DFT results

## oxygen vacancy (V_O) close to the interface of indium-terminated InP(001) with Al$_2$O$_3$, 0.1 Å into the amorphous Al2O3 from interface 1, the upper cation-terminated (001) face of InP against Al2O3, at a site bonded to 1 Al + 2 In
TASK results
remark: one site in one model; one charge is only metastable; includes a wider rearrangement of the stack; a charge may be bound only by the small cell; the same calculation in HSE06 missed its lab check
energy of the -1/-2 transition level relative to the valence-band edge of InP: 2.18 eV